Calculated properties

LDA run on CrB4 (chromium tetraboride) (space group Pnnm, orthorhombic), (001) facet, 4.2 Å film finished: mean density of states in a window of roughly ±0.2 eV centred on EF = 0.457 states/eV per atom, spin polarisation in the vicinity of the Fermi level = -10.21 %, maximum local spin moment = 1.512 μB
r²SCAN run on TiCu2(100) slab (space group Cmcm, orthorhombic), 15.7 Å film finished: mean nearest-neighbour (NN) spacing = 2.558 angstrom, slab thickness between the outermost nuclei = 14.69 angstrom, separation of the closest pair of atoms = 2.545 angstrom
HSEsol+SOC run on BaSiF6 (barium hexafluorosilicate) (space group R-3m, rhombohedral), (11-20) facet, 7.2 Å film finished: calculated band gap = 9.2 eV
HSE06 run on TaCo6Al5(010) slab (space group Cmmm, orthorhombic), 18.3 Å film finished: magnetic moment per atom = 0.4 Bohr magnetons per atom
r²SCAN run on CoPtNi3 (space group I4mm, tetragonal) finished: mean density of states in a window of roughly ±0.4 eV centred on EF = 1.140 states/eV per atom, spin polarisation in the vicinity of the Fermi level = -70.95 %, maximum local spin moment = 2.060 μB
LDA run on TaRh2(100) slab (space group Cmmm, orthorhombic), 7.8 Å film finished: mean density of states in a window of roughly ±0.2 eV centred on EF = 0.871 states/eV per atom
HSE03 run on RbBaHgBi(110) slab (space group F-43m, cubic), 11.9 Å film finished: ionization potential (IP) = 2.9 eV
PET-OMAD-S (machine-learned potential) run on Mg4Hf2Zr2Cu3AgIn4 (space group Cmm2, orthorhombic) finished: volume per atom = 19 Å^3/atom
r²SCAN run on V4SiSb2(101) slab (space group I4/mcm, tetragonal), 6.3 Å film finished: mean density of states in a window of roughly ±0.2 eV centred on EF = 0.850 states/eV per atom
r²SCAN run on GaAl3N3P (space group Amm2, orthorhombic), V_P (q = 0) center, 64-atom cell finished: mean outward displacement of first-shell atoms from the defect site = -0.260 angstrom, largest displacement of a host atom = 0.419 angstrom
HISS run on Ni (nickel) (space group Fm-3m, cubic), Sb_Ni center, 1 in 27 (remark: doubtful: the cell isn't fully relaxed) finished: mean density of states in a window of roughly ±0.4 eV centred on EF = 0.319 states/eV per atom, spin polarisation in the vicinity of the Fermi level = -21.51 %, cell spin magnetic moment = 23.88 μB, maximum local spin moment = 1.197 μB
HSE06 run on LuSc3C3 (space group Cc, monoclinic) finished: mass per unit volume = 5.870 g/cc, mean nearest-neighbour (NN) spacing = 2.245 angstrom, lattice parameter along the a axis = 7.312 angstrom, cell length b = 10.31 angstrom, unit-cell edge length c = 6.348 angstrom, conventional unit-cell parameter β = 125.1 °
SG4 run on CaMgAsO4F (space group C2/c, monoclinic), Sb_As center, 1 in 4 finished: ΔE_sub = 1.0 eV
r²SCAN run on Mg3Pd2Ag3 (space group P-62m, hexagonal) finished: mean density of states in a window of roughly ±0.4 eV centred on EF = 0.313 states/eV per atom
rVV10 run on TiPtSe4 (space group C2/m), sheet, 3 layers finished: cleavage energy Ecl = 0.5 J m⁻²
PBEsol run on TaCu2(11-20) slab (space group P6/mmm, hexagonal), 6.3 Å film finished: mean density of states in a window of roughly ±0.2 eV centred on EF = 0.935 states/eV per atom
MACE-MPA-0 (machine-learned potential) run on Ba3Pt4Sn4 (space group I-42m, tetragonal), Sr_Ba center, 1 in 9 finished: ΔE_sub = 0.0 eV
optB86b-vdW run on SrCu2Sn2 (space group P-1, triclinic) finished: mean density of states in a window of roughly ±0.4 eV centred on EF = 0.393 states/eV per atom
r²SCAN run on CaMoSiO5 (space group C2/c, monoclinic), Bi_Si center, 1 in 4 finished: calculated HOMO-LUMO gap = 0.000 eV
HSE06 run on Pd2Au6Al (space group C2/m) finished: mean density of states in a window of roughly ±0.2 eV centred on EF = 0.249 states/eV per atom
r²SCAN run on Nb3V3Pt2(10-10) slab (space group R32, rhombohedral), 10.1 Å film finished: E_vac − EF = 4.1 eV
r²SCAN+SOC run on SrAg2GeS4 (space group I222), (001) surface, 7.6 Å film finished: electron affinity (EA) = 3.6 eV
HSE06 run on Zn3Al2Se6 (space group R3, rhombohedral), In_Zn center, 16.7% In finished: calculated largest energy gap near the Fermi level = 1.629 eV, calculated HOMO-LUMO gap = 0.187 eV, cell spin magnetic moment = 1 μB, maximum local spin moment = 0.238 μB
r²SCAN run on Ba3MgTaNbO9 (space group P3m1), neutral Ba interstitial, 30-atom cell finished: calculated largest energy gap near the Fermi level = 2.029 eV, calculated HOMO-LUMO gap = 0.197 eV
MACE-MPA-0 (machine-learned potential) run on Bi6Cu2SiGeSe14 (space group P3) finished: volume per atom = 28 Å^3/atom
PBEsol run on TiPtSi2 (space group Pmn21, orthorhombic) finished: volume per atom = 14 Å^3/atom
HSE06 run on HfNb2VN4 (space group P3m1, trigonal), N_i (q = 0) center, 32-atom cell, from the pure elements (remark: doubtful: it includes the strain energy of another functional's geometry) finished: E_form = 4.5 eV
rev-vdW-DF2 run on Sc3TaNb2C6(010) slab (space group C2/m, monoclinic), 14.3 Å film finished: E_vac − EF = 4.0 eV
PET-OMat-S (machine-learned potential) run on TiGaAl (space group I41/amd, tetragonal) finished: G_VRH = 69.40 GPa, polycrystalline Young's modulus (Hill) = 169.9 GPa, elastic stiffness constant C11 = 179.2 GPa, elastic stiffness constant C12 = 62.57 GPa, elastic stiffness constant C13 = 62.15 GPa, elastic stiffness constant C33 = 190.9 GPa
r²SCAN run on Y3PS2(11-20) slab (space group P-3m1, trigonal), 5.8 Å film finished: mean density of states in a window of roughly ±0.2 eV centred on EF = 0.348 states/eV per atom
PBEsol run on In4N2PAs (space group P1, triclinic), O_N center (site 1 of 2), 1 in 8 finished: mean density of states in a window of roughly ±0.4 eV centred on EF = 0.140 states/eV per atom
rSCAN run on Mg2Si3O8(110) slab (space group C2/m, monoclinic), 14.2 Å film finished: calculated minimum vertical band gap = 5.179 eV